Simulation summary

[HSE06 hybrid DFT] InSbO4 in I-4, No. 82: formation enthalpy = -1.25 eV per atom